Simulation summary

Formula & Symmetry & Theory & Result \\
\hline
NaCu4O(PO4)2Cl & P21/c & r2SCAN+U & principal EFG component Vzz at the Na site -1.62 ×10²¹ V/m²; (Vxx − Vyy)/Vzz at the Na site 0.24; unsigned quadrupole coupling constant (QCC) of Na 4.07 MHz; position of the highest-frequency peak in the sodium NQR spectrum 2.06 MHz; principal EFG component Vzz at the Cl site -5.96 ×10²¹ V/m²; (Vxx − Vyy)/Vzz at the Cl site 0.25 \\
YPdGa & P-62m & DFT-r2SCAN & g(EF) 0.71 per eV per atom \\
Hf5Ru4Ag & P4/mmm & DFT-r2SCAN & lightness (L*) 75; a* 0.00; color parameter b* 5; chroma in the CIE L*a*b* colour space 5 \\
Ba2PdGa3 & Pmm2 & DFT-r2SCAN & resistivity–mean free path product along the worst axis 311 ×10⁻¹⁶ Ω m² \\
ScHfIn6 & P4/mmm & DFT-r2SCAN & n(Sc 3d) per atom summed over filled states 2.0; Sc 3d-band center vs. EF (occupied states) -1.92 eV; n(Hf 5d) per atom summed over filled states 3.2; Hf 5d-band center vs. EF (occupied states) -2.38 eV; n(In 5s) per atom summed over filled states 1.1; In 5s-band center vs. EF (occupied states) -5.90 eV \\
SrHF & Pnma & DFT-r2SCAN & ΔE(VB1–VB2) 0.00 eV \\
Pd3Sn & Pmmn & DFT-r2SCAN & spectral reflectance R(λ) at 450 nm 52 %; spectral reflectance R(λ) at 550 nm 55 %; spectral reflectance R(λ) at 633 nm 59 %; spectral reflectance R(λ) at 650 nm 60 % \\
Na3TiP3O9N & P1 & r2SCAN+U & n(Ti 3d) per atom summed over filled states 2.1; band center ε_3d − E_VBM of occupied Ti states -3.49 eV; n(P 3p) per atom summed over filled states 1.2; band center ε_3p − E_VBM of occupied P states -7.64 eV; n(O 2p) per atom summed over filled states 5.1; band center ε_2p − E_VBM of occupied O states -5.11 eV \\